Calculated properties

Task: estimate the r²SCAN+rVV10 result for a random alloy of Mo0.65Zr0.35Se2 (R3m).
Answer: energy of mixing 71.0 meV atom⁻¹, interaction parameter Ω 0.936 eV per shared site, net magnetic spin moment μ_spin 0.03 Bohr magnetons per atom, mass density 6.30 g cm⁻³ and deviation from Vegard's law, (V − V_Vegard)/V_Vegard -0.7 %

Task: estimate the r2SCAN result for a random alloy of Pd2Ge0.762As0.238 (P-62m).
Answer: energy of mixing -11.6 meV atom⁻¹, interaction parameter Ω -0.192 eV per shared site, mass density 10.47 g cm⁻³ and deviation from Vegard's law, (V − V_Vegard)/V_Vegard -0.4 %